| Crystal | System | Method | Remark | Result |
|---|---|---|---|---|
| amorphous phase of In-Ga-Zn-O with 1:1:4 cation stoichiometry | O atom (of those within 4 Å) whose 1s level changes most at an O vacancy (charge 0) | r2SCAN with half a core hole | such values missed their lab check; a learned potential made the glass; some sites may ionize in a larger cell; some sites include a lasting rearrangement of the glass | centroid of the O K-edge X-ray absorption spectrum between 528 and 548 eV, broadened by 1 eV, aligned to the experimental peak of ZnO and averaged over 16 sites 538.75 eV; normalized first moment of the O K-edge XAS over 528–548 eV (1 eV broadening, energy axis aligned to the experimental ZnO peak, lowest of 16 sites) 538.01 eV; normalized first moment of the O K-edge XAS over 528–548 eV (1 eV broadening, energy axis aligned to the experimental ZnO peak, highest of 16 sites) 539.07 eV; 1σ(E_centroid) for O K-edge XAS over 16 sites 0.28 eV; average centre of mass of the K-edge X-ray absorption spectra of the 4 oxygen atoms bound to 1 Ga and 3 Zn, taken between 528 and 548 eV with 1 eV broadening on an energy axis calibrated to the measured ZnO peak 538.84 eV; mean O K-edge centroid energy for O bonded to 4 Zn (4 sites, 528–548 eV window, 1 eV broadening, calibrated against the experimental ZnO peak) 538.69 eV |
| InGaZnO4 (amorphous, low density, 4.75 g/cm³) | O atom (of those within 4 Å) whose 1s level changes most at an O vacancy (charge 0) | r2SCAN with half a core hole | such values missed their lab check; a learned potential made the glass; some sites aren't minima in HSE06; some sites include a lasting rearrangement of the glass | centroid of the O K-edge X-ray absorption spectrum between 528 and 548 eV, broadened by 1 eV, aligned to the experimental peak of ZnO and averaged over 15 sites 538.63 eV; normalized first moment of the O K-edge XAS over 528–548 eV (1 eV broadening, energy axis aligned to the experimental ZnO peak, lowest of 15 sites) 538.13 eV; normalized first moment of the O K-edge XAS over 528–548 eV (1 eV broadening, energy axis aligned to the experimental ZnO peak, highest of 15 sites) 539.23 eV; 1σ(E_centroid) for O K-edge XAS over 15 sites 0.25 eV; average centre of mass of the K-edge X-ray absorption spectra of the 3 oxygen atoms bound to 2 In and 1 Ga, taken between 528 and 548 eV with 1 eV broadening on an energy axis calibrated to the measured ZnO peak 538.67 eV; centroid of the O K-edge X-ray absorption spectrum between 528 and 548 eV, broadened by 1 eV, aligned to the experimental peak of ZnO and averaged over the 4 sites where O is coordinated by 1 In, 1 Ga and 1 Zn 538.71 eV |
| a-InZnO (In:Zn = 1:3) | O atom (of those within 4 Å) whose 1s level changes most at an O vacancy (charge 0) | r2SCAN with a full core hole | such values missed their lab check; a learned potential made the glass; most sites may ionize in a larger cell; some sites aren't minima in HSE06; some sites include a lasting rearrangement of the glass | average centre of mass of the K-edge X-ray absorption spectra of the 8 oxygen atoms bound to 1 In and 3 Zn, taken between 528 and 548 eV with 1 eV broadening on an energy axis calibrated to the measured ZnO peak 538.43 eV; mean O K-edge centroid energy for O bonded to 4 Zn (3 sites, 528–548 eV window, 1 eV broadening, calibrated against the experimental ZnO peak) 538.47 eV; O K-edge onset shift relative to the same atom without the defect, averaged over 16 sites -0.30 eV; shift in the O K-edge onset energy relative to the same atom in the defect-free structure, lowest value among 16 sites -0.87 eV; shift in the O K-edge onset energy relative to the same atom in the defect-free structure, highest value among 16 sites 0.01 eV; 1σ(ΔE_onset) for O K-edge absorption over 16 sites 0.23 eV |
| amorphous In2O3 | O atom (of those within 4 Å) whose 1s level changes most at an O vacancy (charge 0) | LAK with a full core hole on r2SCAN geometries | such values missed their lab check; a learned potential made the glass; most sites may ionize in a larger cell; some sites aren't minima in HSE06; some sites include a lasting rearrangement of the glass | centroid of the O K-edge X-ray absorption spectrum between 528 and 548 eV, broadened by 1 eV, aligned to the experimental peak of ZnO and averaged over 12 sites 538.12 eV; normalized first moment of the O K-edge XAS over 528–548 eV (1 eV broadening, energy axis aligned to the experimental ZnO peak, lowest of 12 sites) 537.61 eV; normalized first moment of the O K-edge XAS over 528–548 eV (1 eV broadening, energy axis aligned to the experimental ZnO peak, highest of 12 sites) 538.62 eV; 1σ(E_centroid) for O K-edge XAS over 12 sites 0.28 eV; mean O K-edge centroid energy for O bonded to 3 In (5 sites, 528–548 eV window, 1 eV broadening, calibrated against the experimental ZnO peak) 538.15 eV; mean O K-edge centroid energy for O bonded to 4 In (7 sites, 528–548 eV window, 1 eV broadening, calibrated against the experimental ZnO peak) 538.11 eV |
| amorphous In-Ga-Zn oxide (In:Ga:Zn = 5:1:3) | random O atom, defect-free | LAK with a full core hole on r2SCAN geometries | such values missed their lab check; a learned potential made the glass | normalized first moment of the O K-edge XAS over 528–548 eV (1 eV broadening, energy axis aligned to the experimental ZnO peak, highest of 32 sites) 538.84 eV; 1σ(E_centroid) for O K-edge XAS over 32 sites 0.23 eV; average centre of mass of the K-edge X-ray absorption spectra of the 3 oxygen atoms bound to 2 In and 1 Ga, taken between 528 and 548 eV with 1 eV broadening on an energy axis calibrated to the measured ZnO peak 538.45 eV; centroid of the O K-edge X-ray absorption spectrum between 528 and 548 eV, broadened by 1 eV, aligned to the experimental peak of ZnO and averaged over the 3 sites where O is coordinated by 2 In, 1 Ga and 1 Zn 538.35 eV; average centre of mass of the K-edge X-ray absorption spectra of the 3 oxygen atoms bound to 2 In and 1 Zn, taken between 528 and 548 eV with 1 eV broadening on an energy axis calibrated to the measured ZnO peak 538.22 eV; average centre of mass of the K-edge X-ray absorption spectra of the 7 oxygen atoms bound to 2 In and 2 Zn, taken between 528 and 548 eV with 1 eV broadening on an energy axis calibrated to the measured ZnO peak 538.40 eV |
| amorphous phase of In-Ga-Zn-O with 1:3:2 cation stoichiometry | O atom (of those within 4 Å) whose 1s level changes most at an O vacancy (charge +2) | LAK with a full core hole on r2SCAN geometries | such values missed their lab check; a learned potential made the glass; some sites include a lasting rearrangement of the glass | mean O K-edge centroid energy for O bonded to 3 Ga (3 sites, 528–548 eV window, 1 eV broadening, calibrated against the experimental ZnO peak) 538.58 eV; centroid of the O K-edge X-ray absorption spectrum between 528 and 548 eV, broadened by 1 eV, aligned to the experimental peak of ZnO and averaged over the 3 sites where O is coordinated by 1 In, 2 Ga and 1 Zn 538.61 eV; O K-edge onset shift relative to the same atom without the defect, averaged over 16 sites -0.14 eV; shift in the O K-edge onset energy relative to the same atom in the defect-free structure, lowest value among 16 sites -1.45 eV; shift in the O K-edge onset energy relative to the same atom in the defect-free structure, highest value among 16 sites 0.75 eV; 1σ(ΔE_onset) for O K-edge absorption over 16 sites 0.66 eV |
| amorphous phase of In-Ga-Zn-O with 2:1:1 cation stoichiometry | O atom (of those within 4 Å) whose 1s level changes most at an O vacancy (charge +2) | r2SCAN with half a core hole | such values missed their lab check; a learned potential made the glass; some sites aren't minima in HSE06; some sites include a lasting rearrangement of the glass | normalized first moment of the O K-edge XAS over 528–548 eV (1 eV broadening, energy axis aligned to the experimental ZnO peak, highest of 16 sites) 539.28 eV; 1σ(E_centroid) for O K-edge XAS over 16 sites 0.36 eV; O K-edge onset shift relative to the same atom without the defect, averaged over 16 sites -0.20 eV; shift in the O K-edge onset energy relative to the same atom in the defect-free structure, lowest value among 16 sites -0.98 eV; shift in the O K-edge onset energy relative to the same atom in the defect-free structure, highest value among 16 sites 0.32 eV; 1σ(ΔE_onset) for O K-edge absorption over 16 sites 0.39 eV |
| amorphous phase of In-Ga-Zn-O with 3:1:2 cation stoichiometry | O atom (of those within 4 Å) whose 1s level changes most at an O vacancy (charge +2) | r2SCAN with a full core hole | such values missed their lab check; a learned potential made the glass; some sites include a lasting rearrangement of the glass | normalized first moment of the O K-edge XAS over 528–548 eV (1 eV broadening, energy axis aligned to the experimental ZnO peak, highest of 16 sites) 538.94 eV; 1σ(E_centroid) for O K-edge XAS over 16 sites 0.28 eV; O K-edge onset shift relative to the same atom without the defect, averaged over 16 sites -0.02 eV; shift in the O K-edge onset energy relative to the same atom in the defect-free structure, lowest value among 16 sites -0.76 eV; shift in the O K-edge onset energy relative to the same atom in the defect-free structure, highest value among 16 sites 0.62 eV; 1σ(ΔE_onset) for O K-edge absorption over 16 sites 0.41 eV |
| amorphous In-Ga-Zn oxide (In:Ga:Zn = 10:1:1) | hydroxyl's O at interstitial H (charge +1) | r2SCAN with a full core hole | such values missed their lab check; a learned potential made the glass; some sites aren't minima in HSE06; some sites include a lasting rearrangement of the glass | average centre of mass of the K-edge X-ray absorption spectra of the 4 oxygen atoms bound to 2 In and 1 Zn, taken between 528 and 548 eV with 1 eV broadening on an energy axis calibrated to the measured ZnO peak 539.19 eV; mean O K-edge centroid energy for O bonded to 3 In (7 sites, 528–548 eV window, 1 eV broadening, calibrated against the experimental ZnO peak) 539.22 eV; O K-edge onset shift relative to the same atom without the defect, averaged over 15 sites 2.06 eV; shift in the O K-edge onset energy relative to the same atom in the defect-free structure, lowest value among 15 sites 1.07 eV; shift in the O K-edge onset energy relative to the same atom in the defect-free structure, highest value among 15 sites 2.41 eV; 1σ(ΔE_onset) for O K-edge absorption over 15 sites 0.36 eV |
| amorphous In-Ga-Zn oxide (In:Ga:Zn = 1:1:2) | random O atom, defect-free | LAK with a full core hole on r2SCAN geometries | such values missed their lab check; a learned potential made the glass | average centre of mass of the K-edge X-ray absorption spectra of the 3 oxygen atoms bound to 2 Ga and 1 Zn, taken between 528 and 548 eV with 1 eV broadening on an energy axis calibrated to the measured ZnO peak 538.73 eV; average centre of mass of the K-edge X-ray absorption spectra of the 4 oxygen atoms bound to 1 Ga and 2 Zn, taken between 528 and 548 eV with 1 eV broadening on an energy axis calibrated to the measured ZnO peak 538.44 eV; centroid of the O K-edge X-ray absorption spectrum between 528 and 548 eV, broadened by 1 eV, aligned to the experimental peak of ZnO and averaged over the 6 sites where O is coordinated by 1 In, 1 Ga and 1 Zn 538.47 eV; average centre of mass of the K-edge X-ray absorption spectra of the 5 oxygen atoms bound to 1 In and 3 Zn, taken between 528 and 548 eV with 1 eV broadening on an energy axis calibrated to the measured ZnO peak 538.56 eV |
| a-InGaO (In:Ga = 3:1) | O atom (of those within 4 Å) whose 1s level changes most at an O vacancy (charge 0) | r2SCAN with a full core hole | such values missed their lab check; a learned potential made the glass; some sites may ionize in a larger cell; some sites aren't minima in HSE06; some sites include a lasting rearrangement of the glass | centroid of the O K-edge X-ray absorption spectrum between 528 and 548 eV, broadened by 1 eV, aligned to the experimental peak of ZnO and averaged over 14 sites 538.39 eV; normalized first moment of the O K-edge XAS over 528–548 eV (1 eV broadening, energy axis aligned to the experimental ZnO peak, lowest of 14 sites) 537.62 eV; normalized first moment of the O K-edge XAS over 528–548 eV (1 eV broadening, energy axis aligned to the experimental ZnO peak, highest of 14 sites) 539.17 eV; 1σ(E_centroid) for O K-edge XAS over 14 sites 0.44 eV; average centre of mass of the K-edge X-ray absorption spectra of the 5 oxygen atoms bound to 2 In and 1 Ga, taken between 528 and 548 eV with 1 eV broadening on an energy axis calibrated to the measured ZnO peak 538.52 eV; mean O K-edge centroid energy for O bonded to 3 In (4 sites, 528–548 eV window, 1 eV broadening, calibrated against the experimental ZnO peak) 538.21 eV |
| a-InGaO (In:Ga = 1:1) | hydroxyl's O at interstitial H (charge +1) | LAK with a full core hole on r2SCAN geometries | such values missed their lab check; a learned potential made the glass; some sites include a lasting rearrangement of the glass | mean O K-edge centroid energy for O bonded to 2 In (3 sites, 528–548 eV window, 1 eV broadening, calibrated against the experimental ZnO peak) 539.35 eV; average centre of mass of the K-edge X-ray absorption spectra of the 5 oxygen atoms bound to 2 In and 1 Ga, taken between 528 and 548 eV with 1 eV broadening on an energy axis calibrated to the measured ZnO peak 539.62 eV; mean O K-edge centroid energy for O bonded to 3 In (3 sites, 528–548 eV window, 1 eV broadening, calibrated against the experimental ZnO peak) 539.03 eV; average centre of mass of the K-edge X-ray absorption spectra of the 4 oxygen atoms bound to 1 In and 1 Ga, taken between 528 and 548 eV with 1 eV broadening on an energy axis calibrated to the measured ZnO peak 539.70 eV; O K-edge onset shift relative to the same atom without the defect, averaged over 16 sites 1.98 eV; shift in the O K-edge onset energy relative to the same atom in the defect-free structure, lowest value among 16 sites 1.27 eV |